{"compound": "ordered Cd0.2Zn0.8Se", "space_group": "No. 119", "system": "(1110)-oriented surface", "method": "HSE06, as a correction to r2SCAN+rVV10", "HSE06 E_vac − E_VBM at the most stable surface [eV]": 6.22, "depth of the HSE06 conduction band minimum below the vacuum level [eV]": 4.00}
{"compound": "Mn-Pt-Al compound MnPtAl", "space_group": "No. 194", "system": "(10-12)-oriented surface", "method": "DFT (r2SCAN)", "surface energy γ [J m-2]": 1.55}
{"compound": "ScOsP", "space_group": "P-62m", "method": "DFT (r2SCAN)", "D_calc [g/cm^3]": 9.86, "crystal binding energy relative to isolated atoms [eV per atom]": 6.27, "DOS at EF [per eV per atom]": 0.31}
{"compound": "LaSiO3F", "space_group": "No. 190", "method": "hybrid DFT (HSE06)", "calculated lowest direct bandgap [eV]": 7.44, "calculated E_gap with SO coupling [eV]": 7.33, "D_calc [g/cm^3]": 4.92, "decomposition energy (negative if stable) [meV atom⁻¹]": 4}